Mg₄IrPdSi₂ (P-6m2) | r2SCAN meta-GGA | elastic shear modulus 68.9 GPa | Young's modulus 169 GPa | Poisson's ratio σ 0.23 | theoretical density 5.58 g/cm3 | bulk modulus 97.6 GPa | universal anisotropy index A^U 0.27
Na₂Cu(C₅O₅)₂·6H₂O (P-1) | r²SCAN+rVV10 | unsigned quadrupole coupling constant (QCC) of Cu 81.3 MHz | highest pure quadrupole resonance frequency of copper 40.7 MHz
CuScAs₂O₇ (C2) | r²SCAN shifted to the HSE06 gap | calculated optical absorption onset relative to E_g 0.48 eV | direct optical absorption onset E_onset at 10 μm⁻¹ 3.26 eV | direct contribution to the absorption coefficient at 589 nm 0.00 per μm | limiting efficiency of a 0.5-micrometre-thick solar cell based on the direct absorption spectrum 9.1 %
C₂₈H₂₀N₂O₄ (P-1) | r²SCAN+rVV10 | cell volume per atom 10 A^3/atom
CsRb₂Au₃P₂ (R-3m) | r²SCAN+rVV10 | in-plane (ab) hole effective mass 0.87 m0 | m_h* along c 0.66 m0
Hf₃Fe₂Zn₃ (P-62m) | r2SCAN meta-GGA | enthalpy of formation -0.1 eV/atom
InSiTe₃ (C2/m) | r²SCAN+rVV10 | average Bader volume per In atom 20.0 Å^3 | average Bader volume per Si atom 15.9 Å^3 | average Bader volume per Te atom 40.8 Å^3
C₁₁H₁₁ClFeSi (Cc) | HSE06 hybrid DFT | calculated direct band gap 5.03 eV | calculated E_g^SOC 5.01 eV
Li₄CoCrO₆ (C2) | r²SCAN+U | mean atomic spin moment of cobalt including its induced spin density 1 Bohr magnetons | mean atomic spin moment of chromium including its induced spin density 2 Bohr magnetons
C₉H₁₅NO₄ (P-1) | r²SCAN+rVV10 | electron effective mass for density of states calculations 13 m0 | effective density of states for electrons at T = 300 K 1.2e+21 cm^-3 | energy separation between the two lowest conduction bands 0.01 eV | hole mass 15 m0 | density of states effective mass of holes 12 m0 | hole effective density of states (Nv) at 300 K 1e+21 cm^-3
Ga₄CO₄ (Cmc2₁) | r2SCAN meta-GGA | energy separation between the two highest valence bands 0.00 eV
Tl₂Sn₂S₅ (C2/c) | r²SCAN+rVV10 | stiffness coefficient c44 12.4 GPa | stiffness coefficient c55 19.6 GPa | stiffness coefficient c66 23.3 GPa | stiffness coefficient c15 -0.7 GPa | stiffness coefficient c25 1.3 GPa | stiffness coefficient c35 -0.9 GPa
C₈H₁₀N₄NiO₆ (P2₁/c) | r²SCAN+rVV10 | m_e* along c 13 m0
Sc₅Ni₂Ge (I4/mcm) | r2SCAN meta-GGA | stiffness coefficient c11 118 GPa | stiffness coefficient c12 76.2 GPa | stiffness coefficient c13 74.0 GPa | stiffness coefficient c33 99.4 GPa | stiffness coefficient c44 42.2 GPa | stiffness coefficient c66 28.9 GPa
BaSiAs₂ (I-42d) | r²SCAN+rVV10 | in-plane (ab) hole effective mass 0.62 m0 | m_h* along c 0.24 m0
Mg₆Sb₂PN (Fm-3m) | r²SCAN + SOC | r2SCAN-calculated gap including spin-orbit effects 0.96 eV
GdTaO4 (Cmc21) | r2SCAN meta-GGA | V_zz at the Gd nucleus 26.3 ×10²¹ V/m² | EFG asymmetry parameter η at the Gd site 0.13 | unsigned quadrupole coupling constant (QCC) of Gd 808 MHz | highest pure quadrupole resonance frequency of gadolinium 405 MHz | V_zz at the Ta nucleus 7.77 ×10²¹ V/m² | EFG asymmetry parameter η at the Ta site 0.84
BaSb₂S₄ (Cc) | r²SCAN+rVV10 shifted to the HSE06 gap | static index of refraction (electronic only) 2.74 | high-frequency dielectric constant 7.51 | refractive index at a wavelength of 589 nm 3.05 | optical anisotropy Δn in the long-wavelength limit 0.088 | birefringence (λ = 589 nm) 0.169 | direct optical absorption onset E_onset at 1 μm⁻¹ 2.57 eV
Zr₂TaRh (P4/mmm) | r2SCAN meta-GGA | color coordinate L* 80 | a* value 0.00 | b* value 8 | chroma (C*_ab) 8
BN (P6₃/mmc) | r²SCAN+rVV10 | m_e* 0.50 m0
LaMg₂PtIn (I4mm) | r2SCAN meta-GGA | minimum magnesium–platinum bond distance d_min 2.75 Å | minimum platinum–indium bond distance d_min 2.79 Å | minimum lanthanum–platinum bond distance d_min 3.22 Å
C₂H₆ClN₅ (P2₁2₁2₁) | r²SCAN+rVV10 | enthalpy of formation -0.1 eV/atom
KNiPaTe3 (P21/m) | r²SCAN+rVV10 | average Bader volume per K atom 22.1 Å^3 | average Bader volume per Ni atom 15.5 Å^3 | average Bader volume per Pa atom 21.8 Å^3 | average Bader volume per Te atom 41.7 Å^3
Rb3LiCr2O8 (P-3m1) | r2SCAN meta-GGA | in-plane (ab) hole effective mass 7.3 m0 | m_h* along c 4.8 m0